Simulation summary

Task: estimate the r2SCAN+U result for TiNbO4 [I41md].
Answer: calculated direct band gap 0.73 eV

Task: estimate the r2SCAN result for Cu2LiSi [Fm-3m, #225] (spin-orbit: if heavy).
Answer: ω_log (r2SCAN, with any SOC correction) 19.4 meV and λ⟨ω²⟩ (r2SCAN, with any SOC correction) 194 meV²

Q: What does r2SCAN give for SmPt2B2C [I4/mmm]?
A: The heat of formation is -0.72 eV per atom.

Task: estimate the r2SCAN+U with independent particles and r2SCAN+U's gap, at long wavelengths result for FeO3Rh [R3c, #161] (gap: own, wavelength: 589, thickness: 500).
Answer: long-wavelength refractive index (IPA) 3.13 and Δn(ω→0) in the IPA 0.036

Q: What does r2SCAN give for Na2O2Pt [Immm, #71]?
A: The heat of formation is -1.27 eV per atom.

Q: What does r2SCAN give for potassium metavanadate [Pma2, #28]?
A: The heat of formation is -2.51 eV per atom.
In experiments on KVO3 (orthorhombic, Pbcm), the formation enthalpy is -1170 kJ/mol.

Task: estimate the HSE06 result for AsIn2PSr [P63mc, #186].
Answer: calculated direct band gap 0.65 eV

Q: What does HSE06 give for AgScSe2 [R-3m, #166]?
A: The calculated direct band gap is 2.55 eV.